Q: What does r²SCAN+rVV10 give for Tl3Mg2PaSe6 (space group C2/m)?
A: The theoretical minimum direct energy gap is 1.38 eV and the theoretical band gap in the presence of spin-orbit coupling is 1.17 eV.

Task: estimate the HSE06 result for Ba₃O₆RhY (space group R3̄c, No. 167).
Answer: theoretical minimum direct energy gap 3.93 eV and theoretical band gap in the presence of spin-orbit coupling 3.85 eV

Q: What does GW (G0W0 from r²SCAN) give for BaMnPF (space group P4/nmm)?
A: The theoretical minimum direct energy gap is 1.80 eV, the theoretical band gap in the presence of spin-orbit coupling is 1.79 eV, the renormalisation factor Z at the valence-band maximum is 0.72 and the Z(CBM) is 0.76.

Task: estimate the HSE06 result for Cs2U3MoO12 (space group R-3m).
Answer: theoretical minimum direct energy gap 1.45 eV